First-principles data

| Crystal | Symmetry | Theory | abs. cross section per particle volume (small sphere in water, 400–700 nm) [μm²/μm³] | abs. cross section per particle volume (small sphere in water, 700–1350 nm) [μm²/μm³] |
|---|---|---|---|---|
| Ag1 Te2 | Pnnm, orthorhombic | r²SCAN+rVV10 | 20 | 14 |
| Fe1 Pa2 Th1 | Cmcm, orthorhombic | r2SCAN | 8.3 | 2.7 |
| Rh5 Sc2 Si2 Zr1 | P4/mbm, tetragonal | r2SCAN | 14 | 5.1 |
| SrLaNi8B2 | P6/mmm | r2SCAN | 17 | 4.9 |
| As1 Ca1 O6 Pd1 | P312, trigonal | r2SCAN | 3.7 | 8.3 |
| WMoCo2P4 | P-6m2 | r2SCAN | 12 | 4.5 |
| Ag1 Pd3 Ti2 | P4/mmm, tetragonal | r2SCAN | 15 | 6.4 |
| Ga4 Pt4 Sr3 | I-43m, cubic | r2SCAN | 26 | 5.7 |
| Sc2Pt4GaSn | Amm2 | r2SCAN | 15 | 5.0 |
| Ga1 Ru4 Zr5 | P4/mmm, tetragonal | r2SCAN | 11 | 4.1 |
| Ni1 O4 Pt1 | I4<sub>1</sub>md, tetragonal | r²SCAN+U | 17 | 13 |
| C1 Ge2 Ir2 La2 | C2/m, monoclinic | r2SCAN | 14 | 5.1 |
| Al4 Ir1 Pd3 | R3, rhombohedral | r2SCAN | 17 | 6.0 |
| V2PdN | R3m | r2SCAN | 12 | 3.3 |
| Ag2 Au1 Sb1 Te4 | P2/m, monoclinic | r²SCAN+rVV10 | 13 | 4.2 |
| Nb3CTe3 | P21/m | r2SCAN | 14 | 6.1 |
| Mg4 Sr1 | I4/m, tetragonal | r2SCAN | 16 | 2.4 |
| Cu1 Mg3 Pt12 | P4/mmm, tetragonal | r2SCAN | 15 | 3.2 |
| ordered W<sub>0.5</sub>Mo<sub>0.5</sub>Mn<sub>2</sub> | F-43m, cubic | r2SCAN | 9.2 | 3.1 |
| CoMn5S8 | F-43m | r2SCAN | 14 | 10 |
| Au4 La3 Zn4 | Immm, orthorhombic | r2SCAN | 29 | 4.6 |
| Sc3S2 | R-3c | r2SCAN | 23 | 7.4 |
| Mg4GaSn3 | Pmm2 | r2SCAN | 7.7 | 5.2 |
| Pd2 Ru1 Y4 | R-3m, rhombohedral | r2SCAN | 24 | 6.8 |